{"formula": "LiTl3O2", "sg": "P-1", "xc": "r²SCAN", "ΔEf [eV atom⁻¹]": -0.91}
{"formula": "(11-21)-oriented hexagonal Pd₇B₃ surface", "sg": "P6₃mc", "xc": "RPBE", "surface energy [J/m²]": 1.21}
{"formula": "monoclinic Mg₅CdO₆", "sg": "C2/m", "xc": "HSE06", "computed minimum direct band gap [eV]": 5.01}
{"formula": "trigonal NiGa₂Se₄", "sg": "P-3m1", "xc": "r2SCAN+rVV10", "energy barrier for interlayer sliding [meV/Å²]": 1.40, "barrier height for layer gliding (at the higher-barrier gap where there are two) [meV/Å²]": 1.40}
{"formula": "(112)-oriented tetragonal CaAg₆Si₂ surface", "sg": "P4/mmm", "xc": "RPBE", "Ead of H using RPBE [eV]": -0.33, "ΔE_CO* (RPBE) [eV]": -0.39, "E_ads(H) − E_ads(CO) (RPBE) [eV]": 0.07}
{"formula": "(010)-oriented orthorhombic LaVO₃ surface", "xc": "r2SCAN+U+rVV10", "surface energy [J/m²]": 1.60}
{"formula": "hexagonal Nb₅Pt₃", "sg": "P6₃/mcm", "case": "V_Nb[0]", "xc": "r²SCAN", "change in net magnetic moment per vacancy [μ_B]": 0.81}
{"formula": "(100)-oriented tetragonal Mn₃Co₄Si surface", "sg": "I4/mmm", "xc": "r²SCAN", "WF [eV]": 4.55}
{"formula": "(100)-oriented monoclinic NaSi surface", "sg": "C2/c", "xc": "HSE06, as a correction to r2SCAN+rVV10", "HSE06 ionisation potential (IP) [eV]": 3.35, "depth of the HSE06 conduction band minimum below the vacuum level [eV]": 1.72}
{"formula": "chalcopyrite LiInS₂", "sg": "I-42d", "xc": "r²SCAN", "magnetic moment per atom [Bohr magnetons per atom]": 0.00}
{"formula": "GaAl4Sb5", "sg": "Imm2", "xc": "r2SCAN+rVV10", "ΔEf [eV atom⁻¹]": -0.23}
{"formula": "Sr2Nb5O9", "sg": "P4/mmm", "xc": "r²SCAN", "modulus of elasticity in shear [GPa]": 109, "elastic modulus [GPa]": 277}
{"formula": "cubic SrPb₃S₄", "sg": "Pm-3m", "xc": "r2SCAN+rVV10", "magnetic moment per atom [Bohr magnetons per atom]": 0.00}
{"formula": "orthorhombic HoNi₂Al₅", "sg": "Immm", "case": "Bᵢ", "xc": "r²SCAN", "remark": "4f moments left out", "Eb of one added B atom [eV]": -1.40, "relaxation volume of one B interstitial [Å³]": 5.3, "net cell magnetic moment change ΔM for one added B atom [μ_B]": 0.00}
{"formula": "cubic CoZr₆Cl₁₅", "sg": "Im-3m", "case": "start: r²SCAN", "xc": "G₀W₀@r2SCAN", "lowest direct Eg^QP (G0W0 from r2SCAN) [eV]": 2.40, "energy of the minimum direct gap above Eg in r²SCAN-based G₀W₀ [eV]": 0.00}
{"formula": "Cd2AsBr", "sg": "I-42d", "xc": "r²SCAN", "mass per unit volume [g/cm3]": 5.04, "ΔE vs. competing phases [meV per atom]": 26, "cohesive energy [eV atom⁻¹]": 2.07}